DFT results

VNb3K2O11 (space group P1) by DFT (r2SCAN) -> ΔH_f -2.72 eV/atom
SrGePN3 (space group P212121) by DFT (r2SCAN) -> ΔH_f -0.73 eV/atom
HfFeZn2 (space group R3m) by DFT (r2SCAN) -> ΔH_f -0.12 eV/atom
RuBiO4 (space group P21) by DFT (r2SCAN) -> ΔH_f -1.19 eV/atom
CsSbO3 (space group R-3) by DFT (r2SCAN) -> ΔH_f -1.71 eV/atom
iron thiogermanate (Fe2GeS4) (space group P-42m) by r2SCAN+rVV10 -> ΔH_f -0.49 eV/atom
GaAuCaO4 (space group C2/c) by DFT (r2SCAN) -> ΔH_f -1.77 eV/atom
ScCoB4 (space group Pbam) by DFT (r2SCAN) -> ΔH_f -0.65 eV/atom
Mn2LaN3 (space group Immm) by DFT (r2SCAN) -> ΔH_f -0.98 eV/atom
TaRhZn (space group P4/nmm) by DFT (r2SCAN) -> ΔH_f -0.47 eV/atom
MnZrGeN3 (space group P-1) by DFT (r2SCAN) -> ΔH_f -0.80 eV/atom
TiPbO2 (space group P2/m) by r2SCAN+U+rVV10 -> ΔH_f -2.42 eV/atom
IrNiMoSi2 (space group Pm) by DFT (r2SCAN) -> ΔH_f -0.54 eV/atom
V2RuSi6 (space group Cccm) by DFT (r2SCAN) -> ΔH_f -0.43 eV/atom
P4S10 (space group R3) by r2SCAN+rVV10 -> ΔH_f -0.18 eV/atom [experimental value: P2S5 (P-1): formation enthalpy -186 kJ/mol]
YPtTiTe5 (space group P-3m1) by r2SCAN+rVV10 -> ΔH_f -0.89 eV/atom
Ag2BiGeO5 (space group P-1) by r2SCAN+rVV10 -> ΔH_f -1.07 eV/atom
Mg3Ba2O5 (space group C2/m) by DFT (r2SCAN) -> ΔH_f -2.77 eV/atom
Zn2CoSi (space group P21) by DFT (r2SCAN) -> ΔH_f -0.19 eV/atom
germanium-II by DFT (r2SCAN) -> ΔH_f 0.36 eV/atom
MoIn2O3 (space group P3) by DFT (r2SCAN) -> ΔH_f -1.53 eV/atom
Hf3P4 (space group C2/m) by r2SCAN+rVV10 -> ΔH_f -1.02 eV/atom
Sn5AuGe (space group R3m) by DFT (r2SCAN) -> ΔH_f 0.05 eV/atom
ZrCuLaN2 (space group P4/nmm) by DFT (r2SCAN) -> ΔH_f -1.30 eV/atom